- BaAu2O2 (I41/amd): r2SCAN magnetic moment 0.00 Bohr magnetons per atom
- In3O (P-3m1, No. 164): r2SCAN calculated density 7.05 g cm⁻³, cohesive energy per atom 3.25 eV per atom, electronic density of states at the Fermi level N(EF) 0.31 per eV per atom
- Mg2Ni9Ga6Al2 (R-3m, No. 166): r2SCAN volume 13.3 A^3/atom
- Cs2PdTe (Cmcm, No. 63): HSE06 calculated minimum vertical gap between the valence and conduction bands 2.06 eV, calculated band gap including spin-orbit coupling 2.03 eV, calculated density 5.17 g cm⁻³, energy relative to the most stable decomposition products 19 meV/atom
- (321)-oriented Ba8Au4AsP3 surface (Pm-3m, No. 221): r²SCAN+rVV10 surface energy 0.71 J m-2
- Sb2SiO5 (Cmc2_1, No. 36): Meep, on r²SCAN+rVV10 with the gap of HSE06 wire-grid extinction ratio (ER) at λ = 193 nm 35.6 dB, TM transmittance of the wire-grid polarizer at 193 nm 27 %
- InGeTe (R-3m, No. 166): r²SCAN+rVV10 E_form -0.25 eV per atom
- (103)-oriented CsAu2Cd2 surface (I4/mmm, No. 139): r²SCAN+rVV10 surface energy 0.53 J m-2
- SbTeSe (C2/m, No. 12): r²SCAN with spin-orbit coupling E_inv (r2SCAN, negative for inverted bands) 0.34 eV
- PbP2S6 (Fdd2, No. 43): r²SCAN+rVV10 calculated bandgap 2.35 eV
- Mg2SnAs2Se (I-4m2, No. 119), temperature: 300: Boltzmann equation in PET-MAD, on a structure that the potential relaxed and DFT didn't average phonon thermal conductivity at 300 K from Boltzmann transport with an ML potential 15.05 W/m·K, maximum directional lattice thermal conductivity κ_lat at T = 300 K (BTE with MLIP force constants) 17.88 W/m·K, LTC in the most thermally resistive direction at 300 K from the phonon Boltzmann equation with MLIP force constants 9.38 W/m·K, κL,max/κL,min at 300 K (MLIP, BTE) 1.91, average lattice thermal conductivity without isotope scattering at 300 K from the Boltzmann transport equation with a machine-learned interatomic potential 15.77 W/m·K, average fractional linewidth Γ/ω at T = 300 K from the phonon BTE with an ML potential 0.61 %
- Ba2BiCdO6 (R-3, No. 148): r2SCAN rms group velocity of electrons at the Fermi energy 3.06 10⁵ m/s, intraband plasma frequency for a-axis polarisation 2.42 eV, plasma frequency ωp along b 2.42 eV, plasma frequency for light polarized along c 2.66 eV